DFT results

According to HSE06, TiSiO4 [Cmmm] has a computed bandgap energy of 2.5 eV.
At the mBJ level, In4As3Sb [Amm2] shows a computed bandgap energy of 0.0 eV.
According to r2SCAN+rVV10, intermetallic AuIn4 [C2/m] (-0.8% axial strain in the [010] direction) has a computed bandgap energy of 0.0 eV.
At the PBE level, Pt2PdNiSi4 (platinum palladium nickel silicide) [Pm] ((100) biaxial strain, ε = -1.2%) shows a computed bandgap energy of 0.0 eV.